Computed values

Formula & Case & Functional & Remark & Log10 of an upper bound on the rate constant in s⁻¹ (300 °C, in 100 Pa of N2) \\
\hline
gas-phase reaction CH3CH(CH3)NCHCHNC(CH2)CH3 → CH3C(CH2)NCHCHNC(CH3)CH3 + H & - & a collision-limit estimate on ωB97M-V//PBE0-D3(BJ) with Lindemann falloff & not checked against measurements & -12.5 \\
gas-phase reaction CH3CHCHN(CH3)CH3 → CH3N(CH3)CHCHCH2 + H & - & a collision-limit estimate on ωB97M-V//PBE0-D3(BJ) with Lindemann falloff & not checked against measurements & -15.2 \\
gas-phase reaction CH3NHCCH → CH3NCCH + H & - & a collision-limit estimate on r2SCAN-D4//PBE0-D3(BJ) with Lindemann falloff & not checked against measurements & -12.0 \\
gas-phase reaction CH2CHCHO → CH2CHCO + H & - & a collision-limit estimate on ωB97M(2)//PBE0-D3(BJ) with Lindemann falloff & not checked against measurements & -17.0 \\
gas-phase reaction CF3C(O)CCOH → OHCCCO + CF3 & - & a collision-limit estimate on ωB97M-V//PBE0-D3(BJ) with Lindemann falloff & not checked against measurements & -8.8 \\
gas-phase reaction SiH2(CH3)2 → SiH2CH3 + CH3 & - & a collision-limit estimate on ωB97M-V//PBE0-D3(BJ) with Lindemann falloff & not checked against measurements & -16.2 \\
gas-phase reaction W((CH3)3CN)2(N(CH3)2)2 → W((CH3)3CN)2(CH3NCH2) + HN(CH3)2 & - & transition-state theory on PBE0-D3(BJ) with Lindemann falloff & the same calculation in ωB97M-V missed its lab check on main-group rates; the saddle lies below the separated products; a species has a lower, rearranged form & -5.3 \\
the gas-phase reaction SiH3Cl → SiH2Cl + H & - & a collision-limit estimate on ωB97M(2)//PBE0-D3(BJ) with Lindemann falloff & not checked against measurements & -21.0 \\
gas-phase reaction Al(EtCp)I2 → Al(cyclo[C(CH2)CHCHCHCH])I2 + CH3 & - & a collision-limit estimate on r2SCAN-D4//PBE0-D3(BJ) with Lindemann falloff & not checked against measurements & -7.6 \\
gas-phase reaction Ni(dmap)2 → Ni(dmap) + dmap & dmap: 1-dimethylamino-2-propoxide & a collision-limit estimate on r2SCAN-D4//PBE0-D3(BJ) with Lindemann falloff & not checked against measurements; a ground state's spin is unsure & -16.7 \\
gas-phase reaction WOCl3 → WOCl2 + Cl & - & a collision-limit estimate on ωB97M-V//PBE0-D3(BJ) with Lindemann falloff & not checked against measurements; a ground state's spin is unsure & -16.7 \\
gas-phase reaction Al(N(CH3)2)2(MeCp) → Al(N(CH3)2)(MeCp) + N(CH3)2 & - & a collision-limit estimate on r2SCAN-D4//PBE0-D3(BJ) with Lindemann falloff & not checked against measurements & -9.0 \\
the gas-phase reaction PF3 → PF2 + F & - & a collision-limit estimate on CCSD(T)//PBE0-D3(BJ) with Lindemann falloff & not checked against measurements & -35.9 \\
gas-phase reaction CH3NHCN → CH3NCN + H & - & a collision-limit estimate on PBE0-D3(BJ) with Lindemann falloff & not checked against measurements & -16.5 \\
gas-phase reaction CoCp2 → Co + [CH]1[CH][CH][CH]([CH]2[CH][CH][CH][CH]2)[CH]1 & - & transition-state theory on CCSD(T)//PBE0-D3(BJ) with Lindemann falloff & the same calculation in ωB97M-V missed its lab check on main-group rates; the saddle lies below the separated products; a large T1 diagnostic; a ground state's spin is unsure; a bond opens before this saddle, over an unknown barrier; the products need a change of spin & -24.6 \\
gas-phase reaction SiCl3OCH3 → SiCl3OCH2 + H & - & a collision-limit estimate on r2SCAN-D4//PBE0-D3(BJ) with Lindemann falloff & not checked against measurements & -18.3 \\
the gas-phase reaction Al(CH3CH(CH2)CH3)2(CH3O) → Al(CH3CH(CH2)CH3)(CH3O) + CH3CH(CH2)CH3 & - & a collision-limit estimate on ωB97M(2)//PBE0-D3(BJ) with Lindemann falloff & not checked against measurements & -9.8 \\
gas-phase reaction CH3CH2CH2CH2CH3 → CH3CH2CH2CH2 + CH3 & - & a collision-limit estimate on ωB97M(2)//PBE0-D3(BJ) with Lindemann falloff & not checked against measurements & -14.9 \\
gas-phase reaction AlHI2 → AlHI + I & - & a collision-limit estimate on ωB97M-V//PBE0-D3(BJ) with Lindemann falloff & not checked against measurements & -17.5 \\
the gas-phase reaction Al(N(CH3)2)2F → Al(N(CH3)2)2 + F & - & a collision-limit estimate on ωB97M(2)//PBE0-D3(BJ) with Lindemann falloff & not checked against measurements & -42.8 \\
gas-phase reaction SiF3CH3 → SiF3CH2 + H & - & a collision-limit estimate on ωB97M(2)//PBE0-D3(BJ) with Lindemann falloff & not checked against measurements & -22.0 \\
the gas-phase reaction Al(C2H5)2Cl → Al(C2H5)(CH2)Cl + CH3 & - & a collision-limit estimate on ωB97M(2)//PBE0-D3(BJ) with Lindemann falloff & not checked against measurements & -12.8 \\
gas-phase reaction Al(CH3CH(CH3)O)(CH3)2 → Al(CH3)2 + CH3CH(CH3)O & - & a collision-limit estimate on r2SCAN-D4//PBE0-D3(BJ) with Lindemann falloff & not checked against measurements & -23.3 \\
gas-phase reaction IrCl(CO)3 → Ir(CO)3 + Cl & - & a collision-limit estimate on r2SCAN-D4//PBE0-D3(BJ) with Lindemann falloff & not checked against measurements & -17.3 \\